With vdW-DF3-opt2, we obtain for a SnCdTlKTe4(010) slab (I222, no. 23) (16.8 Å film) (remark: doubtful: it includes the strain energy of another functional's geometry) a surface formation energy of 0.29 J m-2.
With LDA, we obtain for Cd substituting for Ag in KAg3ZrSe4 (P-43m) (8.33% Cd) (remark: doubtful) a total magnetic moment per cell of 0.026 μB and a largest atomic spin magnetic moment of 0.003 μB.
With LDA, we obtain for the Ge_Al defect in AlInO3 (R3c, no. 161) (1 in 8) a calculated largest spacing between adjacent energy levels near the Fermi level of 2.165 eV and a calculated energy of the lowest unoccupied state relative to the highest occupied state of 0.000 eV.
With r²SCAN, we obtain for a VLaOSe2(010) slab (C2/m, no. 12) (5.8 Å film) a density of states within about 0.2 eV of the Fermi energy of 0.172 states/eV per atom, an electron spin polarization in an energy window around E_F of 97.71 % and a largest atomic spin magnetic moment of 2.340 μB.
With PET-OMat-S (machine-learned potential), we obtain for In5N3As2 (R-3m, no. 166) a Hill shear modulus of 33.55 GPa, an E_Hill of 90.18 GPa, an elastic tensor component C11 of 133.3 GPa, an elastic tensor component C12 of 90.66 GPa, an elastic tensor component C13 of 68.47 GPa and an elastic tensor component C33 of 146.2 GPa.
With PET-OMat-S (machine-learned potential), we obtain for Sn substituting for Zn in CaZnIn5 (P4/mmm) (1 in 4) (remark: doubtful: it relaxed to a cell whose proportions differ from the given one's by over 8%) an energy of substitution of 0.36 eV.
Calculations on the Pd_Fe defect in Ir3Fe (P4/mmm, no. 123) (1 in 8) with OFR2 (remark: doubtful) yield a total magnetic moment per cell of 2.391 μB.
Calculations on Ag substituting for Pt in PtNi2Cu5 (Pbam) (1 in 4) with r²SCAN yield an energy of substitution of 1.00 eV.
Calculations on a CuNiSr2(11-20) slab (R3m, no. 160) (4.2 Å film) with r²SCAN yield a surface formation energy of 0.71 J m-2.
With HSE, we obtain for a SnAu2SrSe4(010) slab (I222, no. 23) (15.8 Å film) an electron affinity of 4.01 eV.
With LDA, we obtain for the Ge_P defect (site 3 of 10) in BaSi7P10 (P1, no. 1) (1 in 20) (remark: doubtful: the moment doesn't fit the electron count, so bands are partly filled on this k-mesh) a total magnetic moment per cell of 0.658 μB and a largest atomic spin magnetic moment of 0.087 μB.
With BEEF-vdW, we obtain for Ir12Fe2CrTa (Pmm2, no. 25) (remark: not the ground state) a density of states within about 0.4 eV of the Fermi energy of 0.888 states/eV per atom, an electron spin polarization in an energy window around E_F of 16.40 % and a largest atomic spin magnetic moment of 2.905 μB.